Simulation summary

Calculations on MnPd₁₅Zn₄ (P4/mmm, no. 123) with r2SCAN yield a resistivity times mean free path along worst axis of 10.3 ×10⁻¹⁶ Ω m² and a spin polarisation of current of 12 %.
Calculations on Sr₂RhAgN (P4/mmm, no. 123) with r2SCAN yield a resistivity times mean free path along worst axis of 34.8 ×10⁻¹⁶ Ω m².
With r2SCAN, we obtain for Y2RhIr3Si4 (P-4m2) a resistivity times mean free path along worst axis of 42.6 ×10⁻¹⁶ Ω m².
Calculations on Zr₄AuC₃ (P6₃/mmc, no. 194) with r2SCAN yield a resistivity times mean free path along worst axis of 28.0 ×10⁻¹⁶ Ω m² and a spin polarisation of current of 0.0 %.